Computed values

## CaPdRhGe2 [I-4m2], neutral Rh-on-Ge antisite, 25-atom cell, from the pure elements
DFT-r2SCAN results
defect formation energy: 1.1 eV

## Ta3InB2 [P63/mmc], substitutional Hf impurity at the Ta site (Hf_Ta) (3-fold site), 1 in 18
DFT-HSE06 results
DOS within ~0.4 eV of EF: 0.221 states/eV per atom